First-principles data

RbCoF3 (P4/mmm), Cu substituting for Co, 1 in 6 by r²SCAN (remark: doubtful: it includes the strain energy of another functional's geometry) => substitution energy -0.50 eV
NaPbIrH6 (F-43m), Ni substituting for Ir, 1 in 4 by AM05 => substitution energy 2.39 eV